First-principles data

Lu(SeO3)F in P-1 | DFT-r2SCAN | magnetization M 0.00 Bohr magnetons per atom
Ga2SbSe4 in P4/nnc | r²SCAN+rVV10 | magnetization M 0.00 Bohr magnetons per atom
Sr5Cr5O14 in R-3m | r²SCAN+U | magnetization M 0.00 Bohr magnetons per atom
Si2BP in P2221 | DFT-r2SCAN | magnetization M 0.00 Bohr magnetons per atom
CdZnGe2P4 in I-4 | DFT-r2SCAN | magnetization M 0.00 Bohr magnetons per atom
CuNiMnO4 in P4122 | r²SCAN+U | magnetization M 0.57 Bohr magnetons per atom
Ca3GdTe4 in Pmmm | DFT-r2SCAN (remark: the magnetic order is undecided) | magnetization M 0.00 Bohr magnetons per atom
Mn2Fe5Al in I4/mmm | DFT-r2SCAN | magnetization M 1.55 Bohr magnetons per atom